{"compound": "4H-SiC", "space_group": "P63mc", "system": "Be on Si's site next to Ga on Si's site, 4H polytype, charge 0, spin 1/2, on the hexagonal site of Si and the hexagonal site of Si, about C1 symmetry, nucleus: Si with 4 C at 1.85 to 1.91 Å, 1.87 Å from the atom with the most spin", "method": "PBEsol on HSE06 geometries", "remark": "not fully relaxed; probably depends on the cell's size; the isotropic part lacks core polarization", "²⁹Si isotropic hyperfine coupling constant [MHz]": 7.78, "anisotropic ²⁹Si hyperfine constant b (A∥ = a + 2b) [MHz]": -0.59}